Calculated properties

the gas-phase reaction Mo(cyclo[CH2CHCHCHCHCHCH])(CO)2 + Si(CH3)(OSiH3)3 → Mo(cyclo[CH2CHCHCHCHCHCH])(Si(OSiH3)3)(CH3)(CO)2, second reactant: a molecular model of a methyl; surface modeled: a low-k organosilicate | PBE0-D3(BJ)//ωB97X-D3(BJ) (remark: not checked against measurements) | activation enthalpy at 298 K (from separated reactants, singlet path): 8.0 kJ/mol
Re/o-HfO₂/Re stack in short circuit ((111)-oriented Pca2_1 film, (0001)-oriented metal), 6 cation planes thick, hcp Re strained to fit the film, abrupt single-domain model, polarization counted from cubic fluorite | r2SCAN+rVV10 (remark: not checked against measurements) | lower principal strain of the electrode to fit the film (positive if tensile): -2.6 % | higher principal strain of the electrode to fit the film (positive if tensile): 0.0 %
niobium nitride (Nb₂N) [P3̄1m], Cl bound to the N vacancy, the lowest of the inequivalent N sites, Cl next to 6 Nb | r²SCAN (remark: rough, from a coarse k-mesh) | relaxation volume: 11.6 Å³
elementary step COH* + * → OH* + C* on Rh(100) | optB88-vdW//rev-vdW-DF2 (remark: the same calculation in rev-vdW-DF2 missed its lab check) | activation barrier from the adsorbed reactant: 1.14 eV
ferroelectric orthorhombic HfO₂, N_O-Sc_Hf, charge +1, spin 1/2, on the O site with 3 Hf at a mean 2.10 Å, about C1 symmetry, nucleus: O with 1 N at 1.39 Å, 2 Hf at 2.20 to 2.41 Å and 1 Sc at 2.27 Å, 1.39 Å from the atom with the most spin | HSE06 (remark: the electron may be partly the host's own) | principal ¹⁷O hyperfine value (smallest in size): 8.96 MHz | principal ¹⁷O hyperfine value (middle in size): 12.6 MHz | principal ¹⁷O hyperfine value (largest in size): -56.4 MHz | core-polarization part of the isotropic ¹⁷O hyperfine coupling: 16.4 MHz
the aqueous cleavage of the Ge-Cl bond of Ge(OH)3-Cl by HCl, 3 further explicit waters, etchant at 1 mol/L, its parts already together, associative path | ωB97M-V/SMD//B3LYP-D4 (remark: this method missed its lab check; the change with temperature is unreliable) | Gibbs energy barrier at 80 °C (largest rise from the reactants or any minimum reached first): 35.1 kJ/mol | log10 of the Eyring rate per bond in s⁻¹ (80 °C, 1 mol/L of preassociated etchant): 7.7
β-Si₃N₄, Ti_Si-V_N, on the N site with 3 Si neighbours at a mean 1.73 Å, net spin 0 μB at charge +3 and 1 μB at charge +2, in a metastable form at charge +2 | HSE06 (remark: it has rearranged away from the named sites; one charge is never the lowest (negative U); such barriers missed their lab check, and real ones can be far lower) | classical capture barrier from the configuration-coordinate curves (hole capture at charge +2): 0.14 eV | Marcus capture barrier (hole capture at charge +2): 0.14 eV
amorphous indium-gallium oxide (1:2 In:Ga), O atom (neighbours Ga at 1.85 Å (which has 4 O), Ga at 1.98 Å (4 O), In at 2.13 Å (6 O); 3.9 Å from the defect) at an O vacancy holding one H (charge 0; as H on metal; the missing O was bonded to 4 Ga; nearest metals Ga at 1.7 Å, Ga at 2.0 Å, Ga at 2.1 Å, Ga at 2.1 Å and Ga at 3.3 Å) | r²SCAN (remark: not checked against measurements; a learned potential made the glass; this form is never the stable one in HSE06) | isotropic ¹⁷O hyperfine coupling: -68.6 MHz | principal ¹⁷O hyperfine value (smallest in size): -56.9 MHz | principal ¹⁷O hyperfine value (middle in size): -56.9 MHz | principal ¹⁷O hyperfine value (largest in size): -92.1 MHz
4H-SiC, vanadium at the silicon position adjacent to a carbon vacancy, in its lowest form at each charge | HSE06 (remark: not checked against measurements) | relaxation volume (charge -1, Fermi level at the valence band top): -1.3 Å³ | relaxation volume (charge -1, Fermi level at the conduction band bottom): -1.7 Å³ | slope of the formation energy with tensile biaxial strain in the (001) plane (charge -1, Fermi level at the valence band top): -122 meV/% | slope of the formation energy with tensile strain under uniaxial stress along [100] (charge -1, Fermi level at the valence band top): -48 meV/%
dried amorphous SiO2, with strained, exposed Si and 1.4 free OH per nm², C atom (bonded to H and 2 C; one of 3 alike) of intact adsorbed pyridine, coverage 0.69 per nm² | PBEsol ΔSCF on r2SCAN+rVV10 geometries (remark: not checked against measurements; one small patch, and a learned potential made the glass; the surface is metastable, as it has a lower form; less sure, as electrons probably drifted into a level that the hole pulls down) | core-level C 1s binding-energy shift (relative to C bonded to H and 2 C in gaseous pyridine, a mean over 3 such atoms): 1.10 eV
substitutional Ru on one Al site 5.7 Å below the Al-terminated NiAl(100) surface | r2SCAN+rVV10 on rescaled rev-vdW-DF2 geometries (remark: the same calculation in rev-vdW-DF2 missed its lab check on pure metals; the clean slab may be magnetic) | substitution energy (Ru taken from solid Ru, Al returned to solid Al): 2.29 eV
α-Al₂O₃ [R3̄c], Ga_Al-Y_Al, charge +1, spin 1/2, about C1 symmetry | DD-PBE0 on HSE06 geometries | net spin on all the Al atoms: -0.02 electrons | net spin on all the Ga atoms: 0.00 electrons | net spin on all the O atoms: 1.02 electrons | net spin on all the Y atoms: 0.00 electrons
zinc oxide (ZnO), Re_Zn center, net spin 1 μB at charge +4 and 2 μB at charge +3 | DD-r2SCAN (remark: an unsure charge correction) | transition level above valence band (+4/+3): 0.34 eV | transition level below conduction band (+4/+3): 3.01 eV
non-crystalline In–Ga–Zn oxide with [In]:[Ga]:[Zn] = 1:3:2, O atom (bonded to 1 In, 1 Ga and 2 Zn; 2.78 Å from the defect) at interstitial H (charge -1; as H on metal; nearest metals In at 1.8 Å, In at 2.3 Å, Ga at 2.4 Å, Ga at 2.7 Å and Ga at 3.1 Å) | r²SCAN (remark: not checked against measurements; a learned potential made the glass; usually not the lowest form at this charge; includes a lasting rearrangement of the glass; without the cell's charged background, about 0.2 eV higher per unit of positive charge; with the core hole its sign may differ) | initial-state O 1s binding-energy shift (relative to its element's mean in the defect-free film): 0.25 eV | initial-state O 1s binding-energy shift (relative to the same atom without the defect): 0.01 eV
reaction Ni(CH2CHCH2)Cp(g) + 21/2 O2(g) → Ni(s) + 8 CO2(g) + 5 H2O(g) | CCSD(T) with measured sublimation enthalpies | reaction enthalpy at 298 K: -47.02 eV
VAl3 [I4/mmm], cleavage on the (101) plane, D022 structure, cut between atomic planes 0.85 Å apart, with Al outermost on both sides | RPBE on rescaled r2SCAN geometries (remark: not checked against measurements; may be of another magnetic state) | relaxed work of separation (both faces together, in the 1×1 cell): 3.74 J/m² | rigid work of separation (both faces together, unrelaxed): 3.79 J/m² | peak traction (in rigid separation, estimated at r2SCAN's peak opening): 23.3 GPa
HCOOH on Ir(111) in the presence of preadsorbed acac (1.9 ligands/nm²), 1.61 nm² cell, acac: acetylacetonate | rev-vdW-DF2 | shortest bond from adsorbate O to surface Ir: 2.33 Å | longest O-C bond length within the adsorbate: 1.30 Å | C-H bond length within the adsorbate: 1.11 Å | O-H bond length within the adsorbate: 1.05 Å
the reaction Mo(PF3)6(g) + 4 SiH2I2(g) → MoSi2(s) + 2 SiI4(g) + 6 PF3(g) + 4 H2(g) | r2SCAN+rVV10//rev-vdW-DF2 (remark: this method missed its lab check, putting depositions too far uphill) | electronic reaction energy: 2.63 eV | reaction free energy with each gas at 1 bar (200 °C): -2.48 eV | reaction free energy with each gas at 1 bar (300 °C): -3.43 eV | reaction free energy with each gas at 1 bar (400 °C): -4.38 eV
amorphous gallium-zinc oxide (1:5 Ga:Zn), Zn atom (neighbours O at 1.90 and 1.92 Å; H at 1.65 Å; nearest metal Ga at 2.57 Å; 1.56 Å from the defect) at an O vacancy holding one H (charge 0; as H on metal; the missing O was bonded to 1 Ga and 2 Zn; nearest metals Zn at 1.6 Å, Ga at 1.9 Å, Zn at 1.9 Å, Zn at 3.1 Å and Zn at 3.5 Å) | HSE06 on r2SCAN geometries (remark: not checked against measurements; a learned potential made the glass; it may ionize in a larger cell; the isotropic part lacks core polarization; this form is never the stable one in HSE06) | isotropic ⁶⁷Zn hyperfine coupling: 16.3 MHz | principal ⁶⁷Zn hyperfine value (smallest in size): 2.9 MHz | principal ⁶⁷Zn hyperfine value (middle in size): 9.2 MHz | principal ⁶⁷Zn hyperfine value (largest in size): 36.8 MHz
B4 GaN with 2.08% P occupancy of the anion site, stress-free, Ga48PN47 cell | r2SCAN+rVV10 (remark: not checked against measurements) | lattice constant a: 3.190 Å | lattice constant c: 5.199 Å
atomic O adsorbed on Si-terminated CoSi2(111) precovered with 9.9 N per nm², 1.12 nm² cell | rev-vdW-DF2 (remark: this method missed its lab check on clean surfaces; the surface itself rearranges; an adsorbed state may be short-lived; may include a further rebuilding of the surface) | formation energy (against H2O(g) and H2(g)): -1.16 eV | change in adsorption energy from the clean surface (positive if weaker): -1.04 eV
a parallel bilayer of GaSe sliding from AbbA BccB to AbbA CaaC stacking, under a vertical pressure of 4 GPa, sites lettered from the bottom, anions in capitals | rev-vdW-DF2 (remark: not checked against measurements; sensitive to the choice of valence shells) | energy of a shear domain wall (Frenkel-Kontorova model): 1.204 eV/nm | energy of a tensile domain wall (Frenkel-Kontorova model): 1.933 eV/nm | width of a tensile domain wall (Frenkel-Kontorova model): 3.66 nm
the gas-phase protolysis Ti(CH3)Cl3 + N2H4 → Ti(NH2NH)(CH3)Cl2 + HCl | ωB97X-D3(BJ) | Ti-Cl distance (reacting bond in the first reactant): 2.17 Å | Ti-Cl Mayer bond order (reacting bond in the first reactant): 1.15 | Hirshfeld charge on the Ti in the first reactant: 0.45 e | H-N distance (reacting bond in the second reactant): 1.02 Å | H-N Mayer bond order (reacting bond in the second reactant): 0.99
gas-phase silylation Rh(hfac)(CO)2 + SiHCl3 → Rh(SiCl3)(CO)2 + Hhfac, Hhfac: hexafluoroacetylacetone (enol), hfac: hexafluoroacetylacetonate | ωB97X-D3(BJ) | transition-state entropy at 298 K and 1 bar (relative to the separated reactants, singlet path, step 1 of 2): -177.4 J/(mol K) | zero-point contribution to the transition-state enthalpy (relative to the separated reactants, singlet path, step 1 of 2): -0.5 kJ/mol